First-principles data

Q: What does r2SCAN+rVV10 give for Zr(OiPr)4 adsorbed on bare Cu(111) (coverage 0.67 per nm², intact)?
A: The length of the shortest adsorbate-to-surface Zr-Cu bond is 3.20 Å, the length of the shortest adsorbate-to-surface O-Cu bond is 2.12 Å, the largest Δd(Zr-O) on adsorption is 0.079 Å, the largest Δd(C-O) on adsorption is 0.029 Å and the largest Δd(C-H) on adsorption is 0.012 Å.